Computed values

formula  symmetry  system  expt.  method  remark  result
tetragonal MgCrRh4Ga2  P4/mmm  -  -  GGA-PBEsol  -  S-wave velocity of the polycrystalline material 3.153 km/s; Θ_D (elastic) 439.9 K
rhombohedral Na2FeRuSe6  R-3  -  -  r²SCAN  doubtful: it includes the strain energy of another functional's geometry  ΔE_f -0.31 eV per atom
tetragonal SrCu4P3  P4/mmm  -  -  PET-OMat-S (machine-learned potential)  -  Voigt–Reuss–Hill shear modulus 45.86 GPa; Young's modulus (Voigt–Reuss–Hill average) 118.5 GPa; elastic stiffness constant C11 169.2 GPa; elastic stiffness constant C12 44.55 GPa; elastic stiffness constant C13 70.37 GPa; elastic stiffness constant C33 147.8 GPa
Ru4Co2PtNi  Amm2  -  -  PET-OMat-S (machine-learned potential)  -  bulk modulus K 236 GPa
monoclinic Hf2SnSSe5  Cm  -  -  SCAN+rVV10  -  average volume per atom 25.4 Å³/atom
orthorhombic Y4PtGa3  Imm2  at 1.5 GPa  -  HSE  -  average volume per atom 23.1 Å³/atom
tetragonal ZrPd5Ga  P4/mmm  -1% uniaxial strain along [001]  -  PET-OMat-S (machine-learned potential)  -  average volume per atom 16.5 Å³/atom
tetragonal SrCu2O2  I4_1/amd  -  band gap 3.2 eV (p-type)  GW (G₀W₀@PBEsol)  -  calculated lowest direct bandgap 2.521 eV
rhombohedral LiAlS2  R-3m  -  -  HSE  -  calculated lowest direct bandgap 3.448 eV
orthorhombic Al4Sb3Se  Cmmm  -  -  BEEF-vdW  -  ΔE_f -0.03 eV per atom
orthorhombic TaCoPtAl5  Pmm2  -  -  AM05  -  DOS within ~0.2 eV of E_F 0.420 states/eV per atom
rhombohedral InGa4Al2N7  R3m  -  -  SevenNet-0 (machine-learned potential)  -  elastic stiffness constant C44 70.37 GPa; Poisson's ratio (Voigt–Reuss–Hill average) 0.297; empirically estimated Vickers hardness 12.60 GPa; longitudinal sound velocity v_l (polycrystalline) 7.327 km/s; S-wave velocity of the polycrystalline material 3.935 km/s; Θ_D (elastic) 571.2 K